Calculated properties

Within r2SCAN with HSE06 band edges, Mg_Sc in ZnSc2O4 spinel (remark: further charges may be stable) is found to have an unpaired-spin count for q = 0 of 1 and an unpaired-spin count for q = -1 of 0.00.
N on O's site in CaSi(BO3)2 (space group R-3) was studied in r2SCAN with HSE06 band edges, where its unpaired-spin count for q = +1 equals 2, its unpaired-spin count for q = 0 equals 1 and its unpaired-spin count for q = -1 equals 0.00.
Within r2SCAN with HSE06 band edges, B on C's site in SiC (space group P3m1) (site 1b at 1/3 2/3 0.35) (remark: further charges may be stable) is found to have an unpaired-spin count for q = 0 of 1 and an unpaired-spin count for q = -1 of 0.00.
Within r2SCAN with HSE06 band edges, B_O in cubic Y2O3 (space group Ia-3) (remark: further charges may be stable) is found to have an unpaired-spin count for q = +3 of 0.00, an unpaired-spin count for q = +2 of 1, an unpaired-spin count for q = 0 of 1, an unpaired-spin count for q = -1 of 0.00, an unpaired-spin count for q = -2 of 1 and an unpaired-spin count for q = -3 of 0.00.
Si on Se's site in SnSiSe3 (space group P21/c) (site 4e at 0.51 0.72 0.81) was studied in r2SCAN+rVV10 with HSE06 band edges (remark: further charges may be stable), where its unpaired-spin count for q = +1 equals 1, its unpaired-spin count for q = 0 equals 0.00, its unpaired-spin count for q = -1 equals 1 and its unpaired-spin count for q = -2 equals 0.00.
Within r2SCAN+rVV10 with HSE06 band edges, interstitial Se in As2SeS2 (space group P21/c) (remark: further charges may be stable) is found to have an unpaired-spin count for q = +2 of 0.00, an unpaired-spin count for q = +1 of 1 and an unpaired-spin count for q = 0 of 0.00.
Within r2SCAN with HSE06 band edges, V_B in CaB4S7 (space group Pmn21) (at (0.25, 0.17, 0.39) on the 4b Wyckoff position) (remark: further charges may be stable) is found to have an unpaired-spin count for q = +3 of 0.00, an unpaired-spin count for q = +2 of 1, an unpaired-spin count for q = +1 of 0.00, an unpaired-spin count for q = -1 of 0.00, an unpaired-spin count for q = -2 of 1 and an unpaired-spin count for q = -3 of 0.00.
O_Bi in SrMg2Bi2 (space group P-3m1) was studied in r2SCAN+rVV10 with HSE06 band edges, where its unpaired-spin count for q = +1 equals 0.00, its unpaired-spin count for q = 0 equals 1 and its unpaired-spin count for q = -1 equals 0.00.